When InOBr on In2Se3-down is calculated with r²SCAN+rVV10 with HSE06 band edges, the electron barrier from the lower sheet into the upper is -0.301 eV.

We ran r²SCAN+rVV10 with HSE06 band edges on the WSSe/HfSeS vdW heterojunction and found that its electron barrier from the lower sheet into the upper is 1.39 eV.

When the In2Se3-tet/BiI₃ vdW heterojunction is calculated with r²SCAN+rVV10 with HSE06 band edges, the electron barrier from the lower sheet into the upper is 0.648 eV.

When the LaOCl/PtTe₂ vdW heterojunction is calculated with r²SCAN+rVV10 with HSE06 band edges, the electron barrier from the lower sheet into the upper is 1.72 eV.

When the WSeTe/MoTeS vdW heterojunction is calculated with r²SCAN+rVV10 with HSE06 band edges (remark: unreliable, as it has next to no gap), the electron barrier from the lower sheet into the upper is 1.30 eV.

When the PtSTe/W₀.₇₅Mo₀.₂₅S₂ vdW heterojunction is calculated with r²SCAN+rVV10 with HSE06 band edges, the electron barrier from the lower sheet into the upper is 0.106 eV.

When the LaOI/WSe₂ vdW heterojunction is calculated with r²SCAN+rVV10 with HSE06 band edges, the electron barrier from the lower sheet into the upper is 1.02 eV.